DFT results

1. Ru (ruthenium metal) (space group Fm-3m, cubic), (111) surface, slab t = 15.3 Å, (1×1) relaxed, layer spacing at cut d = 2.19 Å, Ru site 2.08 Å below top atom: DFT (r2SCAN) outward displacement from the ideal bulk position 0.03 Å, lateral displacement relative to the bulk-terminated position 0.00 Å, partial charge from Bader analysis 0.07 e, d_min(Ru-Ru) 2.591 Å
2. Ir (iridium) (space group Fm-3m, cubic), step along [010] on the (100) surface, 6-fold coordinated Ir atom (neighbors within 3.25 Å) on the stepped (301) surface with 5.8 Å wide terraces and unreconstructed single-layer steps: DFT-PBEsol z − z_bulk (z along the outward normal of the vicinal surface) -0.18 Å, average change from bulk in the lengths of bonds to neighboring atoms -3.3 %, centroid of the occupied d-projected DOS with respect to EF -2.71 eV
3. Mo (molybdenum) (space group Im-3m, cubic), step along [1-10] on the (110) surface, 13-fold coordinated Mo atom (neighbors within 3.25 Å) on the stepped (9 9 -2) surface with 14.1 Å wide terraces and unreconstructed single-layer steps: DFT-PBEsol z − z_bulk (z along the outward normal of the vicinal surface) 0.06 Å, average change from bulk in the lengths of bonds to neighboring atoms -0.8 %, centroid of the occupied d-projected DOS with respect to EF -2.69 eV
4. NiAl (nickel monoaluminide) (space group Pm-3m, cubic), step along [011] on the Al-ended (100) surface, vicinal (2 -1 1), 4.0 Å terraces, step height one layer, no reconstruction, stoichiometric, lowest-energy PBEsol edge termination at mid-range μ, minimum edge CN = 6 on Al, for Al with CN = 6 within 2.98 Å: DFT-PBEsol z − z_bulk (z along the outward normal of the vicinal surface) -0.13 Å, average change from bulk in the lengths of bonds to neighboring atoms -1.8 %
5. MoSi2 (moly disilicide), step along [001] on the (110) surface, C11b structure, unreconstructed, one layer high, from the vicinal (210) surface with terraces 6.8 Å wide, mean over the Si atoms with 8 neighbours within 3.13 Å: DFT-PBEsol z − z_bulk (z along the outward normal of the vicinal surface) -0.04 Å, average change from bulk in the lengths of bonds to neighboring atoms -0.7 %
6. TaN (space group P-6m2), (0001) surface, WC-type structure, 17.3 Å slab, relaxed in the 1×1 cell, cut between atomic planes 1.44 Å apart, with Ta outermost on one side and N on the other, on the side cut with Ta outermost, for the outermost Ta atom: DFT (r2SCAN) (remark: r2SCAN probably overstates the clean faces' magnetism) outward displacement from the ideal bulk position 0.00 Å, lateral displacement relative to the bulk-terminated position 0.00 Å, partial charge from Bader analysis 0.77 e, closest Ta-N contact 2.243 Å
7. ZnSe (zinc(II) selenide) (space group F-43m, cubic), (110) surface, Zn atom 0.64 Å beneath the outermost atom of a relaxed 1×1 slab, Zn–Se-terminated on both sides, thickness 18.0 Å, interlayer spacing 2.00 Å at the cleavage plane: DFT (r2SCAN) outward displacement from the ideal bulk position -0.48 Å, lateral displacement relative to the bulk-terminated position 0.40 Å, partial charge from Bader analysis 0.77 e, closest Zn-Se contact 2.383 Å
8. NiSi2 (nickel disilicide), B step (close-packed, with a triangular microfacet) on the (111) surface, fluorite structure, unreconstructed, terrace ending in a whole Si-Ni-Si layer, one layer high, from the vicinal (221) surface with terraces 11.0 Å wide, third lowest-energy edge termination in PBEsol at midway chemical potentials, whose least coordinated atom is Si with 4 neighbours, with 1 more Si atom per period than the crystal and its terraces would have, for the Si atom with 9 neighbours within 2.80 Å: DFT-PBEsol z − z_bulk (z along the outward normal of the vicinal surface) 0.33 Å, average change from bulk in the lengths of bonds to neighboring atoms 2.7 %
9. BaF2 (barium difluoride) (space group Fm-3m, cubic), (110) surface, C1 fluorite lattice cleaved at a 2.19 Å interlayer gap, 15.3 Å slab relaxed with 1×1 in-plane periodicity, Ba and F in the outer layer of each face, for Ba located 0.07 Å below the highest surface atom: DFT (r2SCAN) outward displacement from the ideal bulk position -0.14 Å, lateral displacement relative to the bulk-terminated position 0.00 Å, partial charge from Bader analysis 1.71 e, closest Ba-F contact 2.571 Å
10. Al (aluminium) (space group Fm-3m, cubic), step along [010] on the (100) surface, 6-fold coordinated Al atom (neighbors within 3.41 Å) on the stepped (701) surface with 14.1 Å wide terraces and unreconstructed single-layer steps: DFT-PBEsol z − z_bulk (z along the outward normal of the vicinal surface) -0.15 Å, average change from bulk in the lengths of bonds to neighboring atoms -2.5 %
11. RuAl (ruthenium monoaluminide) (space group Pm-3m, cubic), step along [1-11] on the (110) surface, 8-fold coordinated Al atom (neighbors within 3.09 Å) on the stepped (5 4 -1) surface with 10.9 Å wide terraces and unreconstructed single-layer steps: DFT-PBEsol z − z_bulk (z along the outward normal of the vicinal surface) -0.08 Å, average change from bulk in the lengths of bonds to neighboring atoms -1.3 %
12. WSi2 (tungsten silicide), step along [1-10] on the (110) surface, C11b structure, unreconstructed, one layer high, from the vicinal (1 1 -1) surface with terraces 7.8 Å wide, third lowest-energy edge termination in PBEsol at midway chemical potentials, whose least coordinated atom is W with 5 neighbours, with 1 fewer Si atom per period than the crystal and its terraces would have, mean over the Si atoms with 8 neighbours within 3.13 Å: DFT-PBEsol z − z_bulk (z along the outward normal of the vicinal surface) 0.01 Å, average change from bulk in the lengths of bonds to neighboring atoms 0.0 %